First-principles data

Formula; Space group; Case; Theory; Remark; Result
Sb diffusion along the (10-11)[1-210] symmetric tilt grain boundary in hcp Ru; -; -; RPBE; the same calculation in r2SCAN missed its lab check; "activation energy including any defect formation (along [1-210]) 3.25 eV; activation energy including any defect formation (along [10-1-2]) 3.88 eV; activation energy in the easiest direction minus the bulk's -1.15 eV; activation energy in the easiest direction minus the bulk's, plus the segregation energy -1.44 eV"
diamond cubic Si; Fd-3m; Se_Si-Te_Si, charge 0, atom: Se with 3 Si at 2.43 Å, part of the defect; HSE06 ΔSCF on r2SCAN geometries; "such values missed their lab check, which had only other elements; one k-point can split like atoms by about 0.3 eV; less sure, as charge may have moved towards the hole"; core-level Se 3d binding-energy shift (relative to Se on Si's site at charge 0) -0.90 eV
zirconium substituting for aluminum near the interface of amorphous ZrO₂ on amorphous Al₂O₃; -; z = 1.0 Å into a-Al₂O₃ (z = 0 at interface 1), bonding neighbors: 5 O; HISS; "one site in one model; a metastable level in HSE06; the glass itself may hold the carrier; the same calculation in HSE06 missed its lab check"; transition level above valence band of amorphous ZrO2 (+1/0) 5.46 eV
α-In₂Se₃-type monolayer of Ga₂SeTe₂ (Se-Ga-Te-Ga-Te from the bottom); -; polar form: fourfold metal down, structure: reversed, fourfold metal up, lattice of the polar form; DFT-LDA; not checked against measurements; electrostatic potential step (vacuum above minus below) 1.242 V
cubic MgZn₃Se₄; P-43m; Ag_Mg, chemically ordered alloy, growth conditions giving the lowest formation energy, Δμ(Ag) = -0.18 eV, Δμ(Mg) = -2.9 eV with respect to elemental Ag and Mg; r2SCAN with HSE06 band edges; not checked against measurements; "formation energy with Fermi level at valence band top (charge -1) 1.62 eV; formation energy with Fermi level in mid gap 0.30 eV"
gas-phase oxygen transfer NbHCp2 + N2O → NbH(O)Cp2 + N2; -; -; r2SCAN-D4//ωB97X-D3(BJ); the same calculation in ωB97M-V missed its lab check on transition metals' reaction enthalpies; reaction enthalpy at 298 K -391.6 kJ/mol
clean Pd(111) surface; -; "C atom (bonded to O and 2 C, and to Pd of the surface; C-O 1.34 Å, C-C 1.43 to 1.49 Å, C-surface Pd 2.23 Å) of intact adsorbed acetylacetone (enol), coverage = 0.95/nm2"; r2SCAN ΔSCF on r2SCAN+rVV10 geometries; not checked against measurements; "core-level C 1s binding-energy shift (relative to C bonded to O and 2 C in gaseous Hacac, 1.31, 1.38 and 1.49 Å from its heavy neighbours, after adding the adsorbate-free surface's work function) -1.77 eV; initial-state part of the C 1s shift (relative to C bonded to O and 2 C in gaseous Hacac, 1.31, 1.38 and 1.49 Å from its heavy neighbours, after adding the adsorbate-free surface's work function) 1.46 eV; final-state (screening) part of the C 1s shift (relative to C bonded to O and 2 C in gaseous Hacac, 1.31, 1.38 and 1.49 Å from its heavy neighbours, after adding the adsorbate-free surface's work function) -3.23 eV"
ZnSe (space group F-43m) doped with 3.4×10²⁰ cm⁻³ Al occupying 1.56% of the Zn sublattice; -; regularly spaced neutral dopants, constrained to the pristine r2SCAN cell, no SO coupling; TASK on r2SCAN geometries; not checked against measurements; Fermi level above the conduction band edge (undoped host with as many electrons in jellium) 0.770 eV
cubic Zn₄SeS₃; P-43m; Ir_Zn, ordered alloy; r²SCAN; -; "distance from the Ir atom to its nearest neighbour, S (charge -2) 2.35 Å; displacement of the Ir atom from the lattice site (charge -2) 0.73 Å"
diffusion of the Ni self-interstitial along the coincidence interface of NiAl(110) with N-terminated wurtzite AlN(000-1); -; domain-matched at 8:11 surface unit cells, 12.4° twist, AlN carrying strains of 3.7% and -2.7%; GGA-PBEsol; "the same calculation in r2SCAN missed its lab check; an idealized interface"; segregation energy from the same defect in bulk NiAl (negative if bound) -3.42 eV
amorphous In₂O₃; -; "In atom (bonded to 6 O; to 5 O without the defect; 3.44 Å from the defect) at an O vacancy holding two H (charge 0; as two H on metals; the missing O was bonded to 3 In; nearest metals In at 2.2 Å, In at 2.3 Å, In at 2.4 Å, In at 3.2 Å and In at 3.2 Å)"; r²SCAN; "not checked against measurements; a learned potential made the glass; with the core hole its sign may differ"; "initial-state In 1s binding-energy shift (relative to its element's mean in the defect-free film) -0.35 eV; initial-state In 1s binding-energy shift (relative to the same atom without the defect) -0.10 eV"
non-crystalline In-Ga oxide of metal composition In:Ga = 1:2; -; "O atom (bonded to 1 In and 2 Ga; 2.38 Å from the defect) at interstitial H (charge -1; as H on metal; nearest metals In at 1.8 Å, Ga at 2.3 Å, Ga at 2.5 Å, In at 3.0 Å and In at 3.1 Å)"; r²SCAN; "such values missed their lab check; a learned potential made the glass; usually not the lowest form at this charge"; "quadrupole coupling C_Q of ¹⁷O 5.20 MHz; field-gradient asymmetry η 0.39"
reaction HCOOH* → HCO* + OH* on Ir(111) precovered with 3.1 acac per nm²; -; 1.61 nm² cell, acac: acetylacetonate; harmonic transition-state theory on r2SCAN+rVV10//rev-vdW-DF2; "the same calculation in rev-vdW-DF2 missed its lab check on clean surfaces' barriers; the layer rearranges into a lower form than its reference; the layer has a lower arrangement that the search missed; counts from the reactant's rearranged layer; the top may be too high, as its layer is in a higher form than the reactant's; the search may have missed a lower arrangement of the layer"; "log10 of the forward rate constant in s⁻¹ (200 °C) 5.1; log10 of the forward rate constant in s⁻¹ (300 °C) 6.1; log10 of the forward rate constant in s⁻¹ (400 °C) 6.7"
reaction RhCl3* → RhCl2* + Cl* on Si-terminated MnP-type RhSi(011) (axes b < a < c) precovered with 7.6 Cl per nm²; -; 1.58 nm² of surface per periodic cell; harmonic transition-state theory on r2SCAN+rVV10//rev-vdW-DF2; "the same calculation in rev-vdW-DF2 missed its lab check on clean surfaces' barriers; the layer rearranges into a higher form than its reference, and a lower one may exist; any barrier to entering the layer is left out; may be too fast, as any rise to the separated fragments isn't counted"; log10 of the reaction probability per collision from the gas (300 °C, if the layer doesn't block it) 0.0
PF₃* on tetragonal MoSi₂(110) (Mo/Si termination); -; -; detailed balance with unit sticking on RPBE//rev-vdW-DF2; the same calculation in rev-vdW-DF2 missed its lab check on binding energies; "log10 of the desorption rate constant in s⁻¹ (200 °C) 5.1; log10 of the desorption rate constant in s⁻¹ (300 °C) 7.0; log10 of the desorption rate constant in s⁻¹ (400 °C) 8.4"
tetragonal TiAl; P4/mmm; L1₀, uniaxial tension along [100], other stresses relaxed; r²SCAN; "run without spin, though a magnetic state lies lower at the highest stress; past the first instability in r2SCAN"; lowest phonon frequency (over a small supercell's wavevectors without the translations, negative if imaginary, at 15% tensile strain) -1.36 THz